DFT results

| crystal | symmetry | functional | remark | ΔE$_{f}$ [eV per atom] | observed |
|---|---|---|---|---|---|
| Sr$_{2}$As$_{2}$O$_{2}$Te$_{2}$Se | C2/m, monoclinic | PBEsol | - | -1.38 | - |
| CaNa$_{2}$SiSTe$_{3}$ | Cm, monoclinic | HSE06 | - | -1.03 | - |
| In2BiSbS2 | Cm | r2SCAN+rVV10 | doubtful: it includes the strain energy of another functional's geometry | -0.45 | - |
| Mg$_{4}$IrCuIn$_{2}$ | P$\bar{6}$m2, hexagonal | PBEsol | - | -0.20 | - |
| Cu2InGaSe4 | I-4 | r2SCAN+D3(BJ) | doubtful: it includes the strain energy of another functional's geometry | -0.54 | - |
| Sc2ZrGa | Pmm2 | HSE06 | doubtful: it includes the strain energy of another functional's geometry | -0.28 | - |
| ordered In$_{0.75}$Al$_{0.25}$As$_{0.75}$Sb$_{0.25}$ | Pm, monoclinic | PET-MAD-S 1.6 (machine-learned potential) | - | -0.35 | - |
| LaMgPd$_{2}$Zn | I$\bar{4}$m2, tetragonal | r2SCAN+SOC | - | -0.68 | - |
| BaSiF$_{6}$ | Fm$\bar{3}$m, cubic | rSCAN | doubtful: it includes the strain energy of another functional's geometry | -3.72 | BaSiF6 (R-3m): formation enthalpy -2894 kJ/mol (298 K) |
| Na$_{3}$Br$_{2}$Cl | Cmcm, orthorhombic | SevenNet-l3i5 (machine-learned potential) | - | -1.69 | - |
| BaCu$_{4}$P$_{2}$ | R$\bar{3}$m, rhombohedral | r2SCAN | - | -0.45 | - |
| AcLaTl$_{2}$Se$_{4}$ | P2/m, monoclinic | HSE06 | - | -1.61 | - |